Simulation summary

When Sc(Si)–C(i) in 4H-SiC (4H polytype, charge 0, spin 1/2, on the quasi-cubic site of Si, about Cs symmetry, nucleus: C with 1 C at 1.29 Å, 2 Si at 1.86 Å and 1 Sc at 2.34 Å, with the most spin) is calculated with HSE06, the ¹³C hyperfine tensor eigenvalue with the smallest absolute value is 14.0 MHz, the ¹³C hyperfine tensor eigenvalue with the second-largest absolute value is 14.3 MHz, the largest-magnitude principal component of the carbon-13 HFC tensor is 106 MHz and the core contribution to A_iso(¹³C) is -33.9 MHz.